DFT results

r2SCAN+rVV10 gives a surface Al atom (bonded to 3 N, and to C of the adsorbate; level with the adsorbate-free surface's top heavy atom) beside reacted AlMe3 (split into C2H6Al (on Al and N) and CH3 (on Al)) on bare AlN(101̄0) surface (at a coverage of 1.08/nm²) (remark: other products may be lower) a smallest bond length d(Al–N) of 1.85 Å, a maximum bond distance r_max(Al–N) of 1.89 Å and a bond length between surface Al and adsorbate C of 2.11 Å.